Calculated properties

Mo(C6H6)2 adsorbed on a full inhibitor layer of aniline (bound by aniline → C6H6N* + ½ H2; 4.5 per nm²) on clean TiN(100) surface (surface cell area 1.78 nm²) was studied in transition-state theory on optB88-vdW//r2SCAN+rVV10 (remark: not checked against measurements; a structure isn't fully relaxed; with estimated vibrations), where its Arrhenius Ea for molecular desorption at 250 °C equals 0.62 eV, its 150 °C rate constant for desorption as the intact molecule, as log10(k/s⁻¹) equals 9.0, its 250 °C rate constant for desorption as the intact molecule, as log10(k/s⁻¹) equals 10.5 and its 350 °C rate constant for desorption as the intact molecule, as log10(k/s⁻¹) equals 11.4.

The reaction Ru(PhEt)(Et-chd) → Ru(PhEt)* + Et-chd* (Ru(PhEt)(Et-chd) = (1-ethyl-1,4-cyclohexadiene)(ethylbenzene)ruthenium) at a full inhibitor layer of bis(dimethylamino)dimethylsilane (bound by SiMe2(NMe2)2 → SiC6H17N2* + ½ H2; 1.9 per nm²), less one molecule per cell, on bare Ru(0001) (1.57 nm² cell, gas at 10 Pa) was studied in transition-state theory on rev-vdW-DF2//r2SCAN+rVV10 (remark: not checked against measurements; its electronic state is in doubt; with estimated vibrations), where its lg(k_rev/s⁻¹), T = 250 °C equals 5.5.